Computed values

NaAl(CO3)(OH)2 (space group Imma) by r2SCAN → computed bandgap energy 5.81 eV
cubic Fe₂AlSi (iron aluminum silicide) (space group Pm-3m, #221) by r2SCAN → ΔHf -0.25 eV/atom